Calculated properties

Crystal, Symmetry, System, Theory, Root-mean-square displacement of Ge along one axis at 298 K by PBEsol [Å]
IrGe, No. 62, element: Ge, "PBEsol, harmonic", 0.079